[PBEsol] Si: silicon with 2 C, 1 Ge and 1 H added, and 1 Si removed, in charge state −1, structure 416c01: energy from the start = -0.39 eV